First-principles data

r2SCAN+rVV10 run on amorphous Al2O3 surface at a coverage of 7.2 OH per nm², surface O atom (bonded to H and Al, and to Nb of the adsorbate; 0.5 Å below the adsorbate-free surface's top heavy atom) beside intact adsorbed NbCl5, adsorbed at a surface density of 0.90 × 10¹⁴ per cm² (remark: one small patch, and a learned potential made the glass; the surface is metastable, as it has a lower form) finished: oxygen–hydrogen bond length = 0.96 Å, oxygen–aluminum bond length = 1.91 Å, substrate–adsorbate bond distance d(O–Nb) = 2.12 Å
rev-vdW-DF2 run on WS2/MoS2/WS2 trilayer with AbA BcB CbC stacking (bottom to top), stacking order: bottom → top, anions: uppercase, in-plane lattices: strained to match (remark: not checked against measurements) finished: in-plane lattice constant = 3.168 Å, layer-layer binding energy per vdW interface = 22.72 meV/Å², ΔV (top vacuum − bottom vacuum) = -63.5 mV, out-of-plane polarization P_2D (positive upward) = -0.562 pC/m
optB88-vdW//rev-vdW-DF2 run on loss of one H atom from adsorbed N2H4 to the Rh(111) surface, leaving NH2NH* and H*, at a chlorine precoverage of 4.0 atoms per nm², periodic surface cell of 1.01 square nanometres (remark: not checked against measurements) finished: Δ_rE for separately adsorbed species = 0.09 eV
r2SCAN+rVV10 run on Ta on Zr's site beside an adatom of H in free-standing monolayer 1T-ZrS2 finished: ground-state charge for electron chemical potential at midgap = 2 e
PBEsol ΔSCF on r2SCAN+rVV10 geometries run on amorphous InGaZnO4 surface at a coverage of 6.9 OH per nm², surface Zn atom (bonded to 4 O; 0.8 Å below the adsorbate-free surface's top heavy atom) beside intact adsorbed MgCp2, adsorbed at a surface density of 0.86 × 10¹⁴ per cm² (remark: its lab check passed, but had no case like this; one small patch, and a learned potential made the glass; the surface is metastable, as it has a lower form; partly dissociated, with a bond stretched by over 18%; its calibration, in a metal, may not carry over; a bond of the surface opens) finished: Zn 2p3/2 binding energy (referenced to the vacuum level of the adsorbate-free surface, calibrated to one measured line) = 1026.09 eV
r2SCAN + a Boltzmann size-effect model run on C14 ReBe2, monocrystalline with (0001) top facet, current flow in the plane of that facet and normal to [11-20], zero surface specularity (remark: not checked against measurements; its bulk resistivity comes from a calculation that missed its lab check) finished: thin-film resistivity at 295 K and 5 nm thickness = 25.7 μΩ·cm, thin-film resistivity at 295 K and 10 nm thickness = 21.6 μΩ·cm, thin-film resistivity at 295 K and 20 nm thickness = 19.4 μΩ·cm
ωB97M-V//r2SCAN+rVV10 run on CH4 on Si(100)-(2×1) where every dimer carries one OH on one atom and one H on the other, the OH always on the same side of the row, adsorbed without dissociation, 0.85/nm² (remark: not checked against measurements) finished: adsorption energy E_ads (negative = exothermic) = -0.15 eV
LDA run on rutile TiO2 supercell (8 formula units) containing 2 interstitial Li plus 2 Y substituting for Ti, lowest-energy configuration found, relaxed to zero stress, space group C2, parent rutile axes with a ≤ b (remark: not checked against measurements; functionals disagree on how polar it is; the cell is polar, so this may be a frozen ferroelectric's response; undoped rutile TiO2 comes out much too soft; includes local shifts around the defects) finished: ionic contribution to the polarization based on formal charges = 9.8 μC cm⁻²
RPBE//rev-vdW-DF2 run on surface decomposition of SiI4* to SiI3* + I* on the Si termination of tetragonal-phase MoSi2(112) (remark: an adsorbate has partly split; the saddle is mainly another motion than the bond's breaking) finished: transition-state energy relative to the adsorbed reactant = 0.68 eV
ωB97M-V//ωB97X-D3(BJ) run on gas-phase dissociation La(tBu)Cl2⁺ (rearranged) → La(tBu)Cl⁺ (rearranged) + Cl (remark: not checked against measurements) finished: 0 K dissociation energy = 3.52 eV
HSE06 run on three-coordinate P bonded to three C atoms in place of a dangling-bond Si near the boundary between SiO2 and the ±(0001) faces of 4H-SiC, 0.8 Å inside 4H-SiC from interface 1, SiO2/4H-SiC on the (0001) Si face (remark: one site in one model) finished: total spin moment in charge state 0 = 0.00 μB, distance from the P atom to its nearest bonded neighbor, C, in the 0 charge state = 1.886 Å, IAO charge on the phosphorus atom (q = 0) = 0.55 e
rev-vdW-DF2 run on reaction Mo(N(CH3)2)(NH)* → Mo(N(CH3)2)* + NH* on Mo/N-terminated β-Mo2N(001) (remark: this method puts whole depositions too far uphill) finished: Δ_rE for separately adsorbed species = 0.70 eV
ωB97X-D3(BJ) run on gaseous VOCl2, name: dichlorooxovanadium finished: vanadium–oxygen distance = 1.542 Å, centre-to-ligand V–Cl distance = 2.164 Å, ∠Cl–V–Cl = 125 degrees, ∠Cl–V–O = 118 degrees
HSE06 on r2SCAN geometries run on amorphous indium gallium zinc oxide with an atomic ratio of In:Ga:Zn = 2:1:2, In atom (bonded to 5 O; 3.64 Å from the defect) at interstitial H (charge -1; as H on metal; nearest metals Zn at 1.6 Å, Ga at 1.8 Å, In at 3.0 Å, Zn at 3.5 Å and In at 3.5 Å) (remark: such values missed their lab check, which had only other elements; a learned potential made the glass; usually not the lowest form at this charge; includes a lasting rearrangement of the glass) finished: ¹¹⁵In C_Q = 303 MHz
HSE06 on r2SCAN geometries run on cubic silicon carbide (SiC) (space group F-43m), slip by 1/6[11-2] on (111), glide set, biaxially compressed by 2% parallel to the slip plane (remark: not checked against measurements) finished: γ_us (normal relaxation only) = 3463 mJ/m², generalised stacking fault energy at complete slip, with relaxation restricted to the normal direction = -12.8 mJ/m²
LDA run on polar orthorhombic (Pca21) ZrO2 with Ca on 3.12% of the cation sites and compensating vacancies on 1.56% of the O sites, clamped to the polar phase's (111) plane at +2% biaxial strain, in its own lowest orientation, one quasi-random Zr31CaO63 cell (remark: not checked against measurements) finished: theoretical bandgap energy (counting any defect levels) = 3.48 eV
r2SCAN on r2SCAN+rVV10 geometries run on bare Ru(0001), O atom (in MoO2; bonded to Mo) of the adsorbed product of the step MoO2Cl* → MoO2* + Cl* (earlier: MoO2Cl2 dissociates at its bond to Cl), coverage 0.99 per nm² (remark: the product may have lower forms) finished: Bader charge on O in the ground state = -0.85 e, Bader atomic charge q(O) in the core-hole final state, hole charge counted = -0.61 e, adsorbate's uptake of Bader electrons in response to core ionisation (overstates the charge transfer) = 0.95
harmonic transition-state theory on rev-vdW-DF2 run on CH3CHCH2* → CH2CHCH2* + H* on Mo(111) (remark: this method missed its lab check on barriers) finished: log₁₀ of the forward rate constant k_f (s⁻¹) at 200 °C = 10.9, log₁₀ of the forward rate constant k_f (s⁻¹) at 300 °C = 11.3, log₁₀ of the forward rate constant k_f (s⁻¹) at 400 °C = 11.5, log10 of the reverse rate constant in s⁻¹ at 300 °C, per site at unit coverages = 7.7, log10 of the reaction probability per gas-surface collision at 300 °C = 0.0
r2SCAN+rVV10 run on α-cristobalite SiO2(101) at a coverage of 4.9 OCH3 nm⁻², band of the antisymmetric C-H stretch of CH3 bonded to O (16 modes per cell), slab model with a cell area of 1.6 nm² (remark: such values missed their lab check in r2SCAN+rVV10) finished: intensity-weighted mean harmonic frequency = 3086 cm⁻¹, anharmonic wavenumber estimated from a Morse potential = 2957 cm⁻¹, harmonic frequency with H replaced by D = 2290 cm⁻¹
r2SCAN run on MgO (space group Fm-3m), Ag on Mg's site, charge -1 finished: Ag off-centering distance d_off = 0.00 Å
r2SCAN+rVV10 run on ZrO2:Ba (Pca2₁, 3.12% cation-site substitution, 1.56% of O sites vacant for charge balance), in-plane lattice fixed to the polar phase's (111) plane at +2% biaxial strain, most stable orientation of this phase, one Zr31BaO63 special quasirandom structure finished: V per cation = 34.99 Å³, (σ_xx + σ_yy)/2 with z along the plane normal, tensile positive = 5.7 GPa
r2SCAN ΔSCF on r2SCAN+rVV10 geometries run on clean anatase-TiO2(101) slab, surface Ti atom (bonded to 5 O, and to N of the adsorbate; 0.5 Å below the adsorbate-free surface's top heavy atom) beside the adsorbed product of the step Hf(NMe2)4 → Hf(NMe2)3* + NMe2*, adsorbed at a surface density of 0.86 × 10¹⁴ per cm² (remark: its lab check passed, but had no case like this; the product may have lower forms; less sure for a transition metal in a compound) finished: initial-state contribution to the substrate-referenced titanium 2p3/2 binding-energy shift = -0.62 eV
optB88-vdW//rev-vdW-DF2 run on SiF2I2* decomposition to SiF2I* + I* on the Si termination of C49-TiSi2(021) in the a < c < b cell setting (remark: not checked against measurements; a pose with a barely broken bond is lower) finished: Δ_rE for separately adsorbed species = -1.36 eV
transition-state theory on r2SCAN+rVV10 run on amorphous Si3N4, surface groups: 4.3 NH2/nm² + 4.3 NH/nm², HfCl4 adsorbed on a full inhibitor layer of butanal (bound by butanal → C4H8O*; 0.9 per nm²), 10 Pa gas pressure, 1.16 nm² cell (remark: not checked against measurements; one patch of a glass that a learned potential made; the slab has a lower form; with estimated vibrations) finished: log10 of the equilibrium fractional coverage by the intact molecule at 250 °C, ignoring reactions = 0.0
LDA run on wz-AlN with a cation-site B concentration of 16.7%, (0001) growth plane, +3% biaxial strain, one quasi-random Al40B8N48 simulation cell, free of domain walls (remark: not checked against measurements) finished: elastic stiffness constant C11 = 349 GPa, elastic stiffness constant C12 = 101 GPa, elastic stiffness constant C13 = 121 GPa, elastic stiffness constant C33 = 307 GPa, elastic stiffness constant C44 = 131 GPa
r2SCAN+rVV10 run on ZrO2 in the polar orthorhombic Pca2_1 phase, (001) film with ε_xx = ε_yy = +2% in the film plane, monodomain, index 1 for the long axis, index 3 for the polarization direction relative to fluorite finished: clamped-ion piezoelectric constant e33 = 0.62 C m⁻², e33 − e33^(0), with e33^(0) the clamped-ion term = -2.90 C m⁻², clamped-ion C33 = 407 GPa
r2SCAN+rVV10 run on a shorted capacitor of tetragonal (P4mm) KNbO3 (001) between SrO-ended SrRuO3(001) electrodes, 17 cation planes thick, ending in NbO2, cubic perovskite SrRuO3 strained to fit the film, abrupt single-domain model, at the interface that the polarization points toward (remark: not checked against measurements) finished: Nb(film)–O(electrode) contacts per unit interface area = 6.3 per nm², minimum distance between Nb in the film and O in the electrode = 1.92 Å, mean contact distance between the film's niobium and the electrode's oxygen atoms = 1.92 Å, O(film)–Sr(electrode) contacts per unit interface area = 25.4 per nm², minimum distance between O in the film and Sr in the electrode = 2.92 Å, mean contact distance between the film's oxygen and the electrode's strontium atoms = 2.92 Å
HISS run on O2_i molecule in a-In-Ga-Zn-O at an In:Ga:Zn atomic ratio of 3:1:2, adjacent to a void, where the charge 0 state is a triplet O2 molecule with no metal bound to either O (remark: a learned potential made the glass; not checked against measurements, and a related check on crystals missed; one site in one model; includes a lasting rearrangement of the glass) finished: (0/2-) thermodynamic transition level below the conduction band edge = 0.73 eV, (-/2-) thermodynamic transition level below the conduction band edge = 1.14 eV
r2SCAN run on cubic Sc3PbC (space group Pm-3m) finished: unit-cell parameter a = 4.546 Å [measured: a = 4.528 Å (cubic antiperovskite)]
r2SCAN run on cubic tungsten mononitride (WN) (space group Pm-3m), Co_i migration finished: net Bader charge of the Co atom in the transition state = 0.47 e, local magnetic moment on Co in the transition state = 1.57 μB, V_rel (saddle point) = 10.0 Å³, shortest Co–N separation in the transition-state geometry = 2.00 Å, shortest Co–W separation in the transition-state geometry = 2.50 Å
r2SCAN run on antipolar orthorhombic Pbca Hf0.5Zr0.5O2, zero stress, one Hf16Zr16O64 special quasirandom structure (SQS) finished: shortest lattice parameter of the pseudocubic cell = 5.026 Å, intermediate pseudo-cubic cell parameter = 5.080 Å, largest of the three pseudocubic cell lengths = 5.249 Å
r2SCAN run on wurtzite ZnO with Mg on 50% of the cation sites, with the dopants filling whole columns along c, stress-free, Zn24Mg24O48 cell, single domain (remark: the same calculation in r2SCAN+rVV10 missed its lab check) finished: piezoelectric coefficient d33 = 15.4 pm/V, piezoelectric coefficient d31 = -6.9 pm/V, piezoelectric coefficient d15 = -9.5 pm/V, film piezoelectric modulus d33,f under substrate clamping, along c = 7.82 pm/V